Calculated properties

C in Al10Ga26N36 was studied in VASP (HSE06 on PBE+U geometries), where its level above the valence edge equals 1.162 eV, its luminescence energy equals 2.24 eV and its radiative electron capture coefficient equals 0.386 10⁻¹³ cm³/s.

Within VASP (PBE+U), Li paired with O in Al$_1$Ga$_{19}$In$_{16}$N$_{36}$ of 30 nm thickness is found to have a level above the valence edge of 0.7191 eV, a barrier to electron capture of 0.148 eV and a log10 of the SRH lifetime of -7.64 s.

Be in Al18Ga14In4N36 was studied in VASP (PBE+U), where its level above the valence edge equals 0.8041 eV, its barrier to hole capture equals 0.00102 eV, its log10 of the hole capture coefficient equals -4.87 cm³/s and its DLTS peak temperature equals 326 K.

Hg in 10 nm of Ga18In18N36 was studied in VASP (HSE06 on PBE+U geometries), where its level above the valence edge equals 0.7562 eV, its barrier to electron capture equals 0.249 eV and its log10 of the SRH lifetime equals -6.90 s.

Ba in a 30 nm thick Al$_6$Ga$_{16}$In$_{14}$N$_{36}$ layer was studied in VASP (HSE06 on PBE+U geometries), where its level above the valence edge equals 1.136 eV, its barrier to electron capture equals 0.130 eV, its log10 of the SRH lifetime equals -8.33 s and its log10 of the internal quantum efficiency at 10 A/cm² equals -0.736 %.

Within VASP (PBE+U), GaN doped with germanium is found to have a level above the valence edge of 1.640 eV, a luminescence energy of 1.35 eV and a radiative electron capture coefficient of 0.164 10⁻¹³ cm³/s.

Within VASP (HSE06 on PBE+U geometries), C in Al12Ga24N36 is found to have a level above the valence edge of 1.220 eV, a DLTS peak temperature of 574 K, a luminescence energy of 2.30 eV and a radiative electron capture coefficient of 0.379 10⁻¹³ cm³/s.

Within VASP (PBE+U), Ba in a 10 nm thick Ga$_{26}$In$_{10}$N$_{36}$ layer is found to have a level above the valence edge of 1.030 eV, a log10 of the SRH lifetime of -5.82 s and a log10 of the internal quantum efficiency at 10 A/cm² of 1.91 %.

Al$_{10}$Ga$_{20}$In$_6$N$_{36}$ doped with magnesium was studied in VASP (PBE+U), where its level above the valence edge equals 0.2136 eV, its log10 of the hole capture coefficient equals -5.32 cm³/s, its luminescence energy equals 2.31 eV and its radiative electron capture coefficient equals 0.505 10⁻¹³ cm³/s.

Within HSE06 with charge correction, and PBE+U band edges corrected to HSE06, Na paired with O in Al$_{18}$Ga$_{18}$N$_{36}$ is found to have a level above the valence edge of 1.446 eV.